Computed values

tetragonal CsAgCl2 [P4/nmm], V_Cs^× center, pure-element reservoirs, 32-atom supercell
functional: SevenNet-l3i5 (machine-learned potential)
formation energy: 3.40 eV

monoclinic Ga3Al10Zn2P6As9 [Cm], far configuration
functional: r2SCAN+rVV10
remark: doubtful
defect pairing energy (negative when pairing is favourable): 0.004 eV